DFT results

When a (010) slab of YO2 in No. 12 (t_film = 5.6 Å) is calculated with HISS, the CBM depth below vacuum is 1.06 eV.